First-principles data

formula; system; theory; remark; result
amorphous InZnO_x (In/Zn = 1/3); "O atom (bonded to 4 Zn; 3.74 Å from the defect) at interstitial H (charge +1; as a hydroxyl; nearest metals Zn at 2.3 Å, Zn at 2.3 Å, Zn at 2.5 Å, Zn at 2.5 Å and In at 2.6 Å)"; HSE06 on r2SCAN geometries; "such values missed their lab check; a learned potential made the glass"; ¹⁷O QCC (C_Q) 1.76 MHz
a-InGaZnO₄ obtained at a quenching rate of 3 K ps⁻¹; "O atom (bonded to 1 In and 3 Zn; 2.88 Å from the defect) at an O vacancy (charge +2; the missing O was bonded to 1 In, 1 Ga and 1 Zn; nearest metals Zn at 2.2 Å, Ga at 2.5 Å, In at 2.7 Å, Ga at 3.2 Å and In at 3.4 Å)"; LAK on r2SCAN geometries; "such values missed their lab check; a learned potential made the glass"; ¹⁷O QCC (C_Q) -2.40 MHz
amorphous multicomponent oxide with In, Ga and Zn cations in a mole ratio of 2:1:1; "O atom (bonded to 3 In and 1 Zn; 2.76 Å from the defect) at interstitial H (charge -1; as a hydroxyl; nearest metals In at 2.5 Å, In at 2.7 Å, Zn at 2.7 Å, In at 2.8 Å and Ga at 3.0 Å)"; r²SCAN; "such values missed their lab check; a learned potential made the glass; metals trap two of the electrons, and in HSE06 such forms are almost never as stable as charge +1; includes a lasting rearrangement of the glass"; "¹⁷O QCC (C_Q) 3.22 MHz; electric field gradient asymmetry parameter 0.17"
amorphous Ga₂O₃ (a-Ga₂O₃); "O atom (bonded to 3 Ga; 2.43 Å from the defect) at an O vacancy (charge +2; the missing O was bonded to 4 Ga; nearest metals Ga at 1.9 Å, Ga at 2.1 Å, Ga at 2.4 Å, Ga at 2.6 Å and Ga at 3.1 Å)"; HSE06 on r2SCAN geometries; "such values missed their lab check; a learned potential made the glass"; ¹⁷O QCC (C_Q) 6.48 MHz
amorphous InGaO_x (In/Ga = 2/1); O atom (bonded to 2 In and 1 Ga at 1.86 to 2.12 Å) (the lower in coupling of 2 such), pristine structure from quench run 2; LAK on r2SCAN geometries; "such values missed their lab check; a learned potential made the glass"; ¹⁷O QCC (C_Q) 2.80 MHz
amorphous multicomponent oxide with In, Ga and Zn cations in a mole ratio of 2:2:1; "O atom (bonded to 2 In, 1 Ga and 1 Zn; 3.21 Å from the defect) at interstitial H (charge -1; as H on metal; nearest metals Zn at 1.8 Å, In at 1.8 Å, Ga at 2.5 Å, Ga at 3.1 Å and In at 3.2 Å)"; HSE06 on r2SCAN geometries; "such values missed their lab check; a learned potential made the glass; usually not the lowest form at this charge; the sign means little, as η is near 1"; ¹⁷O QCC (C_Q) 2.03 MHz
amorphous GaZnO_x (Ga/Zn = 1/5); O atom (bonded to 4 Zn at 1.92 to 2.03 Å), pristine structure from quench run 1; r²SCAN; "such values missed their lab check; a learned potential made the glass"; "¹⁷O QCC (C_Q) 1.56 MHz; electric field gradient asymmetry parameter 0.23"
amorphous InGaO_x (In/Ga = 1/1); O atom (bonded to 2 In and 1 Ga at 1.85 to 2.09 Å), pristine structure from quench run 2; r²SCAN; "such values missed their lab check; a learned potential made the glass; the sign means little, as η is near 1"; "¹⁷O QCC (C_Q) -4.58 MHz; electric field gradient asymmetry parameter 0.93"
amorphous multicomponent oxide with In, Ga and Zn cations in a mole ratio of 10:1:1; "O atom (neighbours Ga at 1.93 Å (which has 4 O), In at 2.02 Å (5 O), In at 2.09 Å (5 O); 2.4 Å from the defect) at an O vacancy holding two H (charge 0; as two H on metals; the missing O was bonded to 2 In, 1 Ga and 1 Zn; nearest metals Ga at 2.2 Å, Zn at 2.2 Å, In at 2.2 Å, In at 2.3 Å and In at 3.6 Å)"; r²SCAN; "such values missed their lab check; a learned potential made the glass"; "¹⁷O QCC (C_Q) 6.25 MHz; electric field gradient asymmetry parameter 0.28"
amorphous In2O3; O atom (bonded to 4 In at 2.10 to 2.37 Å), defect-free, quenched sample 3; r2SCAN with semicore states; "such values missed their lab check; a learned potential made the glass"; ¹⁷O QCC (C_Q) -2.95 MHz
amorphous In-Ga-Zn oxide (In:Ga:Zn = 2:1:2); "O atom (bonded to 1 In and 3 Zn; 3.00 Å from the defect) at interstitial H (charge -1; as H on metal; nearest metals In at 1.8 Å, Zn at 1.8 Å, In at 3.0 Å, Zn at 3.1 Å and Zn at 3.2 Å)"; LAK on r2SCAN geometries; "such values missed their lab check; a learned potential made the glass; usually not the lowest form at this charge"; ¹⁷O QCC (C_Q) -2.37 MHz
amorphous In-Ga-Zn oxide (In:Ga:Zn = 2:1:3); O atom (bonded to 2 In, 1 Ga and 1 Zn at 1.94 to 2.24 Å), defect-free, quenched sample 2; r2SCAN with semicore states; "such values missed their lab check; a learned potential made the glass"; ¹⁷O QCC (C_Q) 2.61 MHz